Calculated properties

With DFT-r2SCAN, we obtain for KCd(CO3)F in P-6c2 a 11 component of the elastic stiffness tensor in Voigt notation of 79.1 GPa, a 12 component of the elastic stiffness tensor in Voigt notation of 41.0 GPa, a 13 component of the elastic stiffness tensor in Voigt notation of 26.9 GPa, a 33 component of the elastic stiffness tensor in Voigt notation of 106 GPa and a 44 component of the elastic stiffness tensor in Voigt notation of 15.9 GPa.

Calculations on BaCo(CO3)F2 in P63 with r2SCAN+U and HSE06 yield a 11 component of the elastic stiffness tensor in Voigt notation of 132 GPa, a 12 component of the elastic stiffness tensor in Voigt notation of 73.0 GPa, a 13 component of the elastic stiffness tensor in Voigt notation of 37.5 GPa, a 33 component of the elastic stiffness tensor in Voigt notation of 81.9 GPa and a 44 component of the elastic stiffness tensor in Voigt notation of 32.4 GPa.

With DFT-r2SCAN, we obtain for NaSbP2S6 in P2_1 a 46 component of the elastic stiffness tensor in Voigt notation of 1.6 GPa.

With DFT-r2SCAN, we obtain for In3GaN4 in Cm a 46 component of the elastic stiffness tensor in Voigt notation of -3.3 GPa.

With DFT-r2SCAN, we obtain for Li6PS5I in Cc a 11 component of the elastic stiffness tensor in Voigt notation of 49.8 GPa, a 12 component of the elastic stiffness tensor in Voigt notation of 20.0 GPa, a 13 component of the elastic stiffness tensor in Voigt notation of 18.9 GPa, a 22 component of the elastic stiffness tensor in Voigt notation of 50.0 GPa, a 23 component of the elastic stiffness tensor in Voigt notation of 16.8 GPa and a 33 component of the elastic stiffness tensor in Voigt notation of 48.1 GPa.

With r2SCAN+rVV10 and r2SCAN, we obtain for Ga5As3Se3 in Pmm2 a 44 component of the elastic stiffness tensor in Voigt notation of 35.6 GPa, a 55 component of the elastic stiffness tensor in Voigt notation of 44.0 GPa and a 66 component of the elastic stiffness tensor in Voigt notation of 15.3 GPa.

Calculations on MgZn3O4 in Cm with DFT-r2SCAN yield a 11 component of the elastic stiffness tensor in Voigt notation of 199 GPa, a 12 component of the elastic stiffness tensor in Voigt notation of 111 GPa, a 13 component of the elastic stiffness tensor in Voigt notation of 112 GPa, a 22 component of the elastic stiffness tensor in Voigt notation of 210 GPa, a 23 component of the elastic stiffness tensor in Voigt notation of 119 GPa and a 33 component of the elastic stiffness tensor in Voigt notation of 199 GPa.

With r2SCAN+rVV10 and r2SCAN, we obtain for defect chalcopyrite ZnIn2Te4 a 11 component of the elastic stiffness tensor in Voigt notation of 46.2 GPa, a 12 component of the elastic stiffness tensor in Voigt notation of 25.7 GPa, a 13 component of the elastic stiffness tensor in Voigt notation of 24.0 GPa, a 33 component of the elastic stiffness tensor in Voigt notation of 45.5 GPa, a 44 component of the elastic stiffness tensor in Voigt notation of 23.6 GPa and a 66 component of the elastic stiffness tensor in Voigt notation of 26.2 GPa.